Calculated properties

anatase TiO2 (I41/amd) with H on 0.781% of the O sites (4.6×10²⁰ cm⁻³), periodic array of neutral dopants, at the undoped r2SCAN lattice by r2SCAN meta-GGA (remark: not checked against measurements) → direction-averaged linear strain of the lattice at zero stress -0.008 %, stress-free strain along c -0.155 %, stress-free strain perpendicular to c 0.066 %, Δa/a per unit doping concentration -0.17 Å3, calculated band gap change due to dopant-induced lattice strain alone -0.009 eV
P-4m2 phase of InAlP2 in which beryllium substitutes for 12.5% of the aluminum atoms (1.4×10²¹ dopants per cm³), ordered alloy supercell, periodic charge-neutral doping, pristine r2SCAN lattice constants by r2SCAN meta-GGA (remark: not checked against measurements) → direction-averaged linear strain of the lattice at zero stress -0.497 %, stress-free strain along c -0.177 %, stress-free strain perpendicular to c -0.656 %, Δa/a per unit doping concentration -3.65 Å3, calculated band gap change due to dopant-induced lattice strain alone -0.042 eV
bulk ZnSe (F-43m) in which Li substitutes for 6.25% of the Zn (N_Li = 1.4×10²¹ cm⁻³), periodically repeated neutral dopants, lattice constants fixed at the undoped r2SCAN values by r2SCAN meta-GGA (remark: not checked against measurements) → direction-averaged linear strain of the lattice at zero stress -0.054 %, Δa/a per unit doping concentration -0.39 Å3, calculated band gap change due to dopant-induced lattice strain alone 0.007 eV
bulk BP (F-43m) in which 1.56% of the boron sites are occupied by magnesium (impurity density 6.7×10²⁰ cm⁻³), periodically repeated neutral dopants, lattice constants fixed at the undoped r2SCAN values by r2SCAN meta-GGA (remark: not checked against measurements) → direction-averaged linear strain of the lattice at zero stress 0.416 %, Δa/a per unit doping concentration 6.21 Å3, calculated band gap change due to dopant-induced lattice strain alone 0.017 eV
bulk AlP (F-43m) in which 3.12% of the aluminum sites are occupied by silicon (impurity density 7.6×10²⁰ cm⁻³), periodically repeated neutral dopants, lattice constants fixed at the undoped r2SCAN values by r2SCAN meta-GGA (remark: not checked against measurements) → direction-averaged linear strain of the lattice at zero stress -0.193 %, Δa/a per unit doping concentration -2.53 Å3, calculated band gap change due to dopant-induced lattice strain alone -0.010 eV